Calculated properties

## the gas-phase dissociative ionization e⁻ + TaOBr → TaO + Br⁺ + 2 e⁻
PBE0-D3(BJ)//ωB97X-D3(BJ) results
remark: not checked against measurements; a ground state's spin is unsure
thermodynamic threshold (T = 0 K): 15.66 eV

## elementary step SiH3Cl* → SiH2Cl* + H* on Si-terminated MoSi2(10-11) (hexagonal phase)
RPBE//rev-vdW-DF2 results
remark: the saddle is mainly another motion than the bond's breaking; further bonds break past the saddle
transition-state energy relative to the gas-phase reactant: 0.51 eV

## wurtzite-type Al0.67Sc0.33N with gallium substituted on 16.7% of the cation sites, (0001) film at -3% biaxial strain, one quasi-random Al24Sc16Ga8N48 cell, lowest unconstrained path found for polarization reversal in 48 formula units
r2SCAN results
remark: not checked against measurements
polarization switching barrier: 75.0 meV per formula unit

## electron ionization of gaseous HSCH2CH2SH with neutral loss of CH2CH2SH to leave SH⁺ and 2 free electrons, parent molecule: 1,2-ethanedithiol
PBE0-D3(BJ)//ωB97X-D3(BJ) results
remark: not checked against measurements
thermodynamic threshold (T = 0 K): 13.42 eV

## gaseous IrF2Cl, name: chlorodifluoroiridium
ωB97M-V//ωB97X-D3(BJ) results
ground state multiplicity M: 3

## non-crystalline Al2O3 with 7.2 surface OH groups per square nanometer, MoO2Cl2 adsorbed on a full inhibitor layer of chlorotrimethylsilane (bound by SiMe3Cl + H* → SiC3H9* + HCl; 2.7 per nm²), less one molecule per cell,, 1.11 nm² cell
transition-state theory on rev-vdW-DF2//r2SCAN+rVV10 results
remark: not checked against measurements; one patch of a glass that a learned potential made; the slab has a lower form; with estimated vibrations
Arrhenius activation energy of molecular desorption at 400 °C: 0.90 eV
log10 of the molecular desorption rate constant in s⁻¹ at 250 °C: 9.1
log10 of the molecular desorption rate constant in s⁻¹ at 400 °C: 11.1
log10 of the molecular desorption rate constant in s⁻¹ at 550 °C: 12.3

## polar orthorhombic (Pca21) HfO2 with Ce on 12.5% of the cation sites, (111) film at +2% biaxial strain, one quasi-random Hf28Ce4O64 cell
r2SCAN+rVV10 results
Ce effective coordination number: 6.7
average first-shell bond length of Ce: 2.280 Å
Hf effective coordination number: 6.6
average first-shell bond length of Hf: 2.144 Å
O effective coordination number: 3.3
average first-shell bond length of O: 2.156 Å

## a-SiO2, surface OH number density = 4.1 per nm², etch step (*O)SiF3 + H2O(g) → *OH + SiF3(OH)(g) (H2O breaking the last Si-O back bond; once the site has reacted with 2 HF), at a site where one Si atom starts bonded to F at 1.57, F at 1.57, F at 1.57, O at 1.59 Å, 1.45 nm² cell
rev-vdW-DF2//r2SCAN+rVV10 results
remark: not checked against measurements; one patch of a glass that a learned potential made; one site of one small amorphous model; the surface is metastable, as it has a lower form
adsorption energy of the unreacted molecule (negative = exothermic): -0.81 eV
energy of the separated products relative to the separated reactants: 0.23 eV
energy of reaction at the most favorable site found, from isolated reactants to desorbed products: 0.23 eV
reaction energy from the separated reactants to the adsorbed products, before desorption: -0.39 eV
E_des of the gaseous product: 0.61 eV